{"formula": "orthorhombic NiBaSi", "sg": "Pnma", "xc": "r2SCAN", "G-modulus [GPa]": 23.6, "tensile modulus [GPa]": 61.0, "Poisson coefficient": 0.29, "density [g/cc]": 5.03, "modulus of hydrostatic compression [GPa]": 46.8, "universal anisotropy factor A_U": 2.3}
{"formula": "tetragonal ordered Mg₀.₅Zn₀.₅Ru", "sg": "P4mm", "xc": "r2SCAN", "calculated band gap [eV]": 0.00}
{"formula": "monoclinic Ti₅GaS₈", "sg": "Cm", "xc": "r2SCAN", "number of 4s electrons per gallium atom in filled states": 1.8, "band center ε_4s − E_F of occupied Ga states [eV]": -4.62, "number of 4p electrons per gallium atom in filled states": 1.0, "number of 3d electrons per titanium atom in filled states": 2.8, "band center ε_3d − E_F of occupied Ti states [eV]": -3.10, "number of 3p electrons per sulfur atom in filled states": 4.6}
{"formula": "monoclinic RuMgCa₂O₆", "sg": "C2/m", "xc": "r2SCAN", "electric field gradient V_zz at Ca [×10²¹ V/m²]": -2.46, "EFG asymmetry parameter η at the Ca site": 0.44, "Ca quadrupolar coupling magnitude [MHz]": 2.42, "highest-frequency Ca NQR line [MHz]": 0.509, "electric field gradient V_zz at Mg [×10²¹ V/m²]": -0.29, "EFG asymmetry parameter η at the Mg site": 0.14}
{"formula": "trigonal Pa₂PbSe₆", "sg": "P3̄1m", "xc": "r²SCAN+rVV10 shifted to the HSE06 gap", "RI at 589 nm (polarization ⊥ c)": 3.78, "RI at 589 nm (along c)": 3.63}
{"formula": "cubic Bi₂Mg₆N", "sg": "Fm3̄m", "xc": "r2SCAN", "bulk modulus [GPa]": 53}
{"formula": "monoclinic Au₃Ag₈Pd", "sg": "P2/m", "xc": "r2SCAN", "interband contribution to ε_2 at 0.5 eV": 112, "interband contribution to ε_2 at 0.75 eV": 34, "interband contribution to ε_2 at 1 eV": 13, "interband contribution to ε_2 at 1.25 eV": 6.7, "interband contribution to ε_2 at 1.5 eV": 5.0, "interband contribution to ε_2 at 2 eV": 5.3}
{"formula": "orthorhombic Al₃IrNb₁₂", "sg": "Pmmm", "case": "Ir-193 Moessbauer spectrometry", "xc": "r2SCAN", "Ir Mössbauer shift δ (w.r.t. Ir metal) [mm/s]": 1.76}
{"formula": "rhombohedral ordered ZnSe₀.₇₅S₀.₂₅", "sg": "R3m", "xc": "r2SCAN", "hole effective mass m_h* in the (001) plane [mₑ]": 0.53, "c-axis hole effective mass [mₑ]": 2.8}
{"formula": "orthorhombic Al₆Cr", "sg": "Cmcm", "xc": "r2SCAN", "elastic tensor component C44 [GPa]": 51.4, "elastic tensor component C55 [GPa]": 50.1, "elastic tensor component C66 [GPa]": 65.9}
{"formula": "orthorhombic SbSeBr (antimony selenide bromide)", "sg": "Pnma", "xc": "r²SCAN+rVV10", "electric field gradient V_zz at Sb [×10²¹ V/m²]": -20.2, "EFG asymmetry parameter η at the Sb site": 0.12, "Sb quadrupolar coupling magnitude [MHz]": 266, "highest-frequency Sb NQR line [MHz]": 79.5, "electric field gradient V_zz at Se [×10²¹ V/m²]": 12.8, "EFG asymmetry parameter η at the Se site": 0.64}
{"formula": "monoclinic Np₂ZnCs₂S₆", "sg": "C2/m", "xc": "r²SCAN+rVV10", "hole effective mass along b [mₑ]": 16, "m* of holes at 3° from the a-axis [mₑ]": 28}
{"formula": "AuGeSb2", "sg": "I-42d", "case": "121Sb Mössbauer spectrum", "xc": "r²SCAN+rVV10", "Sb Mössbauer isomer shift with respect to InSb [mm/s]": -0.73, "e²qQ for Sb [mm/s]": 5.62, "electric field gradient V_zz at Sb [×10²¹ V/m²]": 12.8, "EFG asymmetry parameter η at the Sb site": 0.98}
{"formula": "orthorhombic Sn₂LaBa", "sg": "Cmcm", "xc": "r2SCAN", "g(E_F) [per eV per atom]": 0.48}
{"formula": "cubic WAmBaKO₆", "sg": "F4̄3m", "xc": "r2SCAN", "depth of the opposite-spin VBM below the overall VBM [eV]": 2.19, "energy of the other spin channel's band edge above the conduction band minimum [eV]": 0.68}
{"formula": "rhombohedral Ta₂Sr₃O₈", "sg": "R3̄m", "xc": "r2SCAN", "remark": "elastically unstable", "elastic tensor component C11 [GPa]": 109, "elastic tensor component C12 [GPa]": 48.1, "elastic tensor component C13 [GPa]": 72.7, "elastic tensor component C33 [GPa]": 224, "elastic tensor component C44 [GPa]": -4.8, "elastic tensor component C14 [GPa]": -0.6}